Computed values

Crystal  Space group  Functional  Result
orthorhombic Mn2CoGa intermetallic  Imm2, orthorhombic  r2SCAN  ratio of the second-largest to the largest principal plasma energy 0.64; solar absorptance of a flat surface 44 %; T_vis (daylight, 10 nm thick film) 17 %; −ε1/ε2 at 633 nm 0.00; 633 nm reflectivity 57 %; reflectivity difference ΔR between polarisations at λ = 633 nm 7 points
rhombohedral Ir3Pt intermetallic  R-3m, rhombohedral  r2SCAN  ratio of the second-largest to the largest principal plasma energy 1; solar absorptance of a flat surface 19 %; T_vis (daylight, 10 nm thick film) 11 %; −ε1/ε2 at 633 nm 0.82; 633 nm reflectivity 77 %; reflectivity difference ΔR between polarisations at λ = 633 nm 3 points
Ta3W5  Im-3m  r2SCAN  ratio of the second-largest to the largest principal plasma energy 1; solar absorptance of a flat surface 36 %; T_vis (daylight, 10 nm thick film) 24 %; −ε1/ε2 at 633 nm 0.21; 633 nm reflectivity 57 %; reflectivity difference ΔR between polarisations at λ = 633 nm 0 points
tetragonal HfGeS  P4/nmm, tetragonal  r2SCAN+rVV10  ratio of the second-largest to the largest principal plasma energy 1; solar absorptance of a flat surface 53 %; T_vis (daylight, 10 nm thick film) 31 %; −ε1/ε2 at 633 nm 0.00; 633 nm reflectivity 42 %; reflectivity difference ΔR between polarisations at λ = 633 nm 1 points
rhombohedral Sc3Rh4 intermetallic  R-3, rhombohedral  r2SCAN+rVV10  ratio of the second-largest to the largest principal plasma energy 0.92; solar absorptance of a flat surface 41 %; T_vis (daylight, 10 nm thick film) 29 %; −ε1/ε2 at 633 nm 0.32; 633 nm reflectivity 59 %; reflectivity difference ΔR between polarisations at λ = 633 nm 5 points
hexagonal ScZrN (scandium zirconium nitride)  P-6m2, hexagonal  r2SCAN  ratio of the second-largest to the largest principal plasma energy 1; solar absorptance of a flat surface 47 %; T_vis (daylight, 10 nm thick film) 28 %; −ε1/ε2 at 633 nm 0.00; 633 nm reflectivity 50 %; reflectivity difference ΔR between polarisations at λ = 633 nm 7 points
orthorhombic HoAlGe (holmium aluminum germanide)  Cmcm, orthorhombic  r2SCAN  ratio of the second-largest to the largest principal plasma energy 0.87; solar absorptance of a flat surface 45 %; T_vis (daylight, 10 nm thick film) 21 %; −ε1/ε2 at 633 nm 0.00; 633 nm reflectivity 56 %; reflectivity difference ΔR between polarisations at λ = 633 nm 10 points
orthorhombic MnCo3Ga2 intermetallic  Cmmm, orthorhombic  r2SCAN  ratio of the second-largest to the largest principal plasma energy 0.84; solar absorptance of a flat surface 45 %; T_vis (daylight, 10 nm thick film) 28 %; −ε1/ε2 at 633 nm 0.00; 633 nm reflectivity 52 %; reflectivity difference ΔR between polarisations at λ = 633 nm 10 points
monoclinic TiTa intermetallic  P21/m, monoclinic  r2SCAN  ratio of the second-largest to the largest principal plasma energy 0.84; solar absorptance of a flat surface 37 %; T_vis (daylight, 10 nm thick film) 24 %; −ε1/ε2 at 633 nm 0.18; 633 nm reflectivity 57 %; reflectivity difference ΔR between polarisations at λ = 633 nm 8 points
orthorhombic Hf2NbMn3 intermetallic  Amm2, orthorhombic  r2SCAN  ratio of the second-largest to the largest principal plasma energy 0.86; solar absorptance of a flat surface 39 %; T_vis (daylight, 10 nm thick film) 19 %; −ε1/ε2 at 633 nm 0.09; 633 nm reflectivity 60 %; reflectivity difference ΔR between polarisations at λ = 633 nm 3 points
rhombohedral Y2AsTe  R-3m, rhombohedral  r2SCAN  ratio of the second-largest to the largest principal plasma energy 1; solar absorptance of a flat surface 62 %; T_vis (daylight, 10 nm thick film) 60 %; −ε1/ε2 at 800 nm 0.00; 800 nm reflectivity 28 %; reflectivity difference ΔR between polarisations at λ = 800 nm 21 points
tetragonal Mg2NiIr5B2 (magnesium nickel iridium boride)  P4/mbm, tetragonal  r2SCAN  ratio of the second-largest to the largest principal plasma energy 0.41; solar absorptance of a flat surface 41 %; T_vis (daylight, 200 nm thick film) 0.00 %; −ε1/ε2 at 555 nm 0.03; 555 nm reflectivity 54 %; reflectivity difference ΔR between polarisations at λ = 555 nm 9 points
orthorhombic Mn3As (manganese arsenide)  Cmcm, orthorhombic  r2SCAN  ratio of the second-largest to the largest principal plasma energy 0.97; solar absorptance of a flat surface 51 %; T_vis (daylight, 10 nm thick film) 27 %; −ε1/ε2 at 250 nm 0.08; 250 nm reflectivity 43 %; reflectivity difference ΔR between polarisations at λ = 250 nm 5 points
monoclinic Pt5Ag7 intermetallic  Pm, monoclinic  r2SCAN  ratio of the second-largest to the largest principal plasma energy 0.76; solar absorptance of a flat surface 32 %; T_vis (daylight, 10 nm thick film) 28 %; −ε1/ε2 at 633 nm 0.64; 633 nm reflectivity 66 %; reflectivity difference ΔR between polarisations at λ = 633 nm 5 points
rhombohedral Ho3Mg8 intermetallic  R-3m, rhombohedral  r2SCAN+rVV10  ratio of the second-largest to the largest principal plasma energy 1; solar absorptance of a flat surface 37 %; T_vis (daylight, 10 nm thick film) 25 %; −ε1/ε2 at 633 nm 0.32; 633 nm reflectivity 61 %; reflectivity difference ΔR between polarisations at λ = 633 nm 7 points
orthorhombic HoNiCu4 intermetallic  Cmmm, orthorhombic  r2SCAN  ratio of the second-largest to the largest principal plasma energy 0.64; solar absorptance of a flat surface 30 %; T_vis (daylight, 200 nm thick film) 0.00 %; −ε1/ε2 at 555 nm 0.85; 555 nm reflectivity 68 %; reflectivity difference ΔR between polarisations at λ = 555 nm 8 points
U2Co3Ge  P63/mmc  r2SCAN  ratio of the second-largest to the largest principal plasma energy 0.54; solar absorptance of a flat surface 38 %; T_vis (daylight, 10 nm thick film) 13 %; −ε1/ε2 at 633 nm 0.00; 633 nm reflectivity 63 %; reflectivity difference ΔR between polarisations at λ = 633 nm 2 points
α-Ta5Si3  I4/mcm, tetragonal  r2SCAN  ratio of the second-largest to the largest principal plasma energy 0.85; solar absorptance of a flat surface 44 %; T_vis (daylight, 10 nm thick film) 20 %; −ε1/ε2 at 250 nm 0.00; 250 nm reflectivity 44 %; reflectivity difference ΔR between polarisations at λ = 250 nm 0 points
orthorhombic MnFe2Ge3 (manganese iron germanide)  Cmmm, orthorhombic  r2SCAN  ratio of the second-largest to the largest principal plasma energy 0.83; solar absorptance of a flat surface 48 %; T_vis (daylight, 200 nm thick film) 0.00 %; −ε1/ε2 at 555 nm 0.00; 555 nm reflectivity 52 %; reflectivity difference ΔR between polarisations at λ = 555 nm 6 points
MgNiIn4  Cmcm  r2SCAN+rVV10  ratio of the second-largest to the largest principal plasma energy 0.86; solar absorptance of a flat surface 27 %; T_vis (daylight, 10 nm thick film) 14 %; −ε1/ε2 at 633 nm 0.54; 633 nm reflectivity 72 %; reflectivity difference ΔR between polarisations at λ = 633 nm 6 points
orthorhombic Nb4BeC2 (niobium beryllium carbide)  Cmcm, orthorhombic  r2SCAN  ratio of the second-largest to the largest principal plasma energy 0.85; solar absorptance of a flat surface 45 %; T_vis (daylight, 10 nm thick film) 24 %; −ε1/ε2 at 633 nm 0.00; 633 nm reflectivity 53 %; reflectivity difference ΔR between polarisations at λ = 633 nm 3 points
orthorhombic YZr3Ir2 intermetallic  Pmc21, orthorhombic  r2SCAN  ratio of the second-largest to the largest principal plasma energy 0.81; solar absorptance of a flat surface 49 %; T_vis (daylight, 10 nm thick film) 26 %; −ε1/ε2 at 633 nm 0.00; 633 nm reflectivity 49 %; reflectivity difference ΔR between polarisations at λ = 633 nm 5 points
cubic Laves phase Mo2Hf  -  r2SCAN  ratio of the second-largest to the largest principal plasma energy 1; solar absorptance of a flat surface 36 %; T_vis (daylight, 200 nm thick film) 0.00 %; −ε1/ε2 at 555 nm 0.08; 555 nm reflectivity 64 %; reflectivity difference ΔR between polarisations at λ = 555 nm 0 points
Heusler InCu2Y  -  r2SCAN  ratio of the second-largest to the largest principal plasma energy 1; solar absorptance of a flat surface 45 %; T_vis (daylight, 10 nm thick film) 25 %; −ε1/ε2 at 800 nm 0.086; 800 nm reflectivity 54 %; reflectivity difference ΔR between polarisations at λ = 800 nm 0 points